Simulation summary

| formula | symmetry | case | theory | remark | result | observed |
|---|---|---|---|---|---|---|
| carborundum (SiC) | P-6m2, #187 | (0001) biaxial strain, ε = -0.5% | rev-vdW-DF2 | - | calculated lowest direct bandgap 1.869 eV | unstrained SiC (3C, F-43m): smallest direct gap = 6.0 eV (298 K) |
| layered LiRhO2 | - | -0.8% uniaxial deformation along [11-20] | PET-OMat-S (machine-learned potential) | - | V/N 10 Å³/atom | - |
| InGaTe2 | P4/mmm, #123 | - | GGA-PBEsol | - | V/N 27 Å³/atom | - |
| In2BAsSb2 | I-4m2, #119 | - | PET-OMat-S (machine-learned potential) | without LO-TO splitting | maximum zone-center phonon frequency (no LO-TO splitting) 459 cm^-1 | - |